{"compound": "diamond cubic Si", "space_group": "Fd-3m", "system": "interstitial Re, charge 0, spin 1/2, about D2 symmetry, nucleus: Si with 4 Si at 2.35 to 2.36 Å, 4.5 Å from the atom with the most spin, mean of 4 alike, the lower in isotropic coupling's size of 2 such", "method": "DFT-HSE06", "remark": "sensitive to the k-mesh", "∫(ρ↑ − ρ↓) dV over the atom's Voronoi cell [electrons]": 0.005, "atomic s spin population ρ_s (PAW sphere) [electrons]": 0.001, "net p-electron spin within the atom's projector augmented-wave sphere [electrons]": 0.001}